Calculated properties

According to DFT (LDA), ordered Zr0.5Ti0.5N [R-3m] has a formation energy of -2.14 eV/atom.